PBEsol gives ordered PdGe0.5Si0.5 (space group P2_1/m, monoclinic) a D(E) averaged from about 0.2 eV below to about 0.2 eV above EF of 0.288 states/eV per atom.
WC predicts that VMoN2 (space group P-3m1) (-1.5% biaxial strain in the (0001) plane) has a D(E) averaged from about 0.2 eV below to about 0.2 eV above EF of 0.451 states/eV per atom, a mean magnitude of the group velocity on the Fermi surface of 5.192 10⁵ m/s, a strain energy of 10.01 meV per atom and an average in-plane stress (tensile positive) of -11.70 GPa.
SCAN predicts that Al1 C1 Si1 Ta1 (space group R3m, rhombohedral) has a D(E) averaged from about 0.2 eV below to about 0.2 eV above EF of 0.247 states/eV per atom and a mean magnitude of the group velocity on the Fermi surface of 6.682 10⁵ m/s.
PBEsol gives cobalt monosilicide (CoSi) (space group P6_3/mmc, hexagonal) (started as wurtzite) a D(E) averaged from about 0.2 eV below to about 0.2 eV above EF of 0.821 states/eV per atom and a ΔE (vs. P213 phase) of 782.1 meV per atom.
PBE predicts that Mo1 N2 O2 Pr2 (space group P-6m2, hexagonal) (at 2.5 GPa) has a D(E) averaged from about 0.2 eV below to about 0.2 eV above EF of 1.844 states/eV per atom and a largest single-site spin moment (m_max) of 1.864 μ_B.
WC gives δ-niobium mononitride a D(E) averaged from about 0.2 eV below to about 0.2 eV above EF of 0.479 states/eV per atom and a mean magnitude of the group velocity on the Fermi surface of 8.431 10⁵ m/s.
PBE gives NbAg (space group Pmma) a D(E) averaged from about 0.2 eV below to about 0.2 eV above EF of 0.633 states/eV per atom and a mean magnitude of the group velocity on the Fermi surface of 4.936 10⁵ m/s.
PW91 gives Ge4 Ni3 Pt1 (space group Pm, monoclinic) (-0.5% biaxial strain in the (100) plane) a D(E) averaged from about 0.2 eV below to about 0.2 eV above EF of 0.350 states/eV per atom.
LDA predicts that Ti2SSe2Te (space group P3m1) (+3% biaxial strain in the (0001) plane, other dimensions held) (remark: doubtful) has a D(E) averaged from about 0.2 eV below to about 0.2 eV above EF of 0.501 states/eV per atom.
LDA gives SnMoSe4 (space group P-6m2) (+2.25% biaxial strain in the (0001) plane) a D(E) averaged from about 0.2 eV below to about 0.2 eV above EF of 0.302 states/eV per atom.
LDA gives Al1 Ge1 Mn3 (space group Pm-3m, cubic) (at 10 GPa) a D(E) averaged from about 0.2 eV below to about 0.2 eV above EF of 1.001 states/eV per atom, a spin polarization near EF of -54.36 % and a largest single-site spin moment (m_max) of 2.098 μ_B.
PBE predicts that Al6 Co2 Pt1 (space group P4/mmm, tetragonal) has a D(E) averaged from about 0.2 eV below to about 0.2 eV above EF of 0.513 states/eV per atom.
PBEsol gives Na4CdTl3 (space group P-4m2) (-1% biaxial strain in the (100) plane) a D(E) averaged from about 0.2 eV below to about 0.2 eV above EF of 0.271 states/eV per atom.
r2SCAN+D3(BJ) predicts that Au3 K2 (space group Immm, orthorhombic) (+1.2% biaxial strain in the (001) plane) has a D(E) averaged from about 0.2 eV below to about 0.2 eV above EF of 0.197 states/eV per atom.
PBE predicts that CoFe (space group Pm-3m) (remark: doubtful) has a D(E) averaged from about 0.2 eV below to about 0.2 eV above EF of 3.033 states/eV per atom, a mean magnitude of the group velocity on the Fermi surface of 1.766 10⁵ m/s and a largest single-site spin moment (m_max) of 0.991 μ_B. When it is measured, the ordered moment is 2.9 μB (for Fe, ordered alloy, neutron diffraction and magnetometer).
LDA (VWN) predicts that a sheet of GeSSe has a D(E) averaged from about 0.2 eV below to about 0.2 eV above EF of 0.185 states/eV per atom.